Computed values

r2SCAN+rVV10 predicts that a C atom (in C8H21N2Si; bonded to H, N and C, and to 2 W of the surface) of reacted SiH2(NEt2)2 (split into C8H21N2Si (on W) and H (on W)) on bare W(110) (coverage 0.67 per nm²) (remark: other products may be lower) has an interatomic distance between bonded C and H atoms of 1.10 Å, an interatomic distance between bonded C and N atoms of 1.45 Å, a bonded C–C distance of 1.53 Å, a shortest C–W bond length to the surface of 2.35 Å, a maximum C–W bond distance to the substrate of 2.48 Å and a z − z(top heavy atom of the adsorbate-free surface) of 2.0 Å.
r2SCAN+rVV10 gives a C atom (in a molecule with no bond to the surface; bonded to 3 H and C; one of 3 alike) of intact adsorbed tBuNH2 on (101) face of alpha-cristobalite SiO2 carrying 4.9 hydroxyls per square nanometre as single silanols (adsorption density 0.61 nm⁻²) an interatomic distance between bonded C and H atoms of 1.09 Å, a bonded C–C distance of 1.53 Å and a z − z(top heavy atom of the adsorbate-free surface) of 3.3 Å.
r2SCAN+rVV10 gives a C atom (in C6H17HfN2O; bonded to 3 H and C; one of 2 alike) of the adsorbed product of the step O-Hf(NEtMe)3* + H2O → O-Hf(NEtMe)2(OH)* + HNEtMe (earlier: Hf(NEtMe)4 binds at O-H and loses NEtMe as HNEtMe) on amorphous InGaZnO4 bearing 6.9 OH groups per square nanometer (adsorption density 0.86 nm⁻²) (remark: one small patch, and a learned potential made the glass; the surface is metastable, as it has a lower form; the product may have lower forms) an interatomic distance between bonded C and H atoms of 1.09 Å, a bonded C–C distance of 1.53 Å and a z − z(top heavy atom of the adsorbate-free surface) of 2.1 Å.
r2SCAN+rVV10 predicts that a C atom (bonded to 3 H and Si; C-Si 1.85 Å) of intact adsorbed SiMe2Cl2 on OH-terminated m-HfO2(-111) (terminal OH: 2.3 nm⁻², bridging OH: 2.3 nm⁻²) (adsorption density 0.76 nm⁻²) (remark: partly dissociated, with a bond stretched by over 18%; at best metastable, as a reacted form is lower) has an interatomic distance between bonded C and H atoms of 1.09 Å and a z − z(top heavy atom of the adsorbate-free surface) of 3.0 Å.